DFT results

- RbLiBr2 (Immm), (100) surface, 6.4 Å film: HSE06 electron affinity 1.76 eV
- Cs-Sn-Bi compound CsSnBi (P6$_{3}$mc), (11$\bar{2}$0) face, 9.2 Å thick layer: optB86b-vdW electron affinity 3.04 eV
- CuSnBiSe3 (P21/m), (001) surface, 8.8 Å film: BEEF-vdW electron affinity 4.16 eV
- Ba$_{2}$CaO$_{6}$Se (110) surface (Fm$\bar{3}$m), 11.5 Å thick layer: PBEsol electron affinity 3.16 eV
- CGe$_{6}$Si (11$\bar{2}$0) surface (R3m), 3.8 Å thick layer: r2SCAN electron affinity 4.38 eV
- BeGeN2 (Pna21), (010) surface, 8.9 Å film: PBEsol electron affinity 3.59 eV
- scandium aluminum nitride (ScAlN$_{2}$), (001) surface slab, approx. thickness: 8 Å, orientation: {100} (parent cubic basis): HLE17 electron affinity 2.89 eV
- ClHgTe, free-standing 2D crystal: r2SCAN electron affinity 4.07 eV
- SiS2, (010) film, about 12 Å thick: TASK electron affinity 3.62 eV
- AlAsInP (100) surface (Pmm2), 10.2 Å thick layer: HSE06 electron affinity 4.08 eV
- barium zinc oxide (BaZnO$_{2}$) (Pna2$_{1}$), (010) face, 11.0 Å thick layer: PBEsol electron affinity 1.61 eV
- As$_{2}$Ga$_{3}$P, (010) surface slab, film thickness ca. 10 Å, Miller–Bravais indices {10-10} in the underlying hexagonal lattice: optB86b-vdW electron affinity 4.03 eV
- lead iodide (PbI$_{2}$) (P3m1), free-standing 2D crystal, N = 3 layers: HSE06 electron affinity 3.65 eV
- sodium palladium selenide (Na$_{2}$PdSe$_{2}$) (Cmc2$_{1}$), (100) face, 3.7 Å thick layer: PBEsol electron affinity 2.89 eV
- Si$_{2}$Te, free-standing 2D crystal: rVV10 electron affinity 4.03 eV
- α-PbO2-type O$_{2}$Ti (110) surface, 7.0 Å thick layer: r2SCAN+rVV10 electron affinity 4.54 eV [lab value: O2Ti (phase not stated): electron affinity 4.8 eV (single crystal, (110) face, derived from measured work function minus bulk Fermi level depth, UPS and conductivity)]